Calculated properties

crystal & system & functional & remark & result \\
\hline
thermal ALD of Ni on Ni(111) using nickelocene followed by O2 and then CH3OH & doses: 10 Pa for 2 s then 100 Pa for 10 s then 100 Pa for 10 s, with 5 s purges & a mean-field microkinetic model on r²SCAN+rVV10//rev-vdW-DF2 (worse than guessing on published processes) & this model missed its lab check; the model has no sink for the precursor's carbon, so any that stays limits growth; saturation is unsure, as dense layers rebuild the surface; self-limited growth, with solid NiO favoured & net growth per cycle (GPC) of Ni at 100 °C 0.24 atoms/nm² \\
non-crystalline In-Ga oxide of metal composition In:Ga = 1:2 & O atom (of a hydroxyl; neighbours Ga at 1.88 Å (which has 5 O), Ga at 1.88 Å (5 O); H at 0.977 Å; 0.98 Å from the defect) at interstitial H (charge -1; as a hydroxyl; nearest metals Ga at 2.4 Å, Ga at 2.4 Å, Ga at 2.5 Å, In at 2.6 Å and Ga at 3.1 Å) & LAK ΔSCF on r²SCAN geometries & a learned potential made the glass; metals trap two of the electrons, and in HSE06 such forms are almost never as stable as charge +1; includes a lasting rearrangement of the glass; without the cell's charged background, about 0.2 eV higher per unit of positive charge & ΔBE(O 1s) relative to the O mean in the defect-free film 0.89 eV \\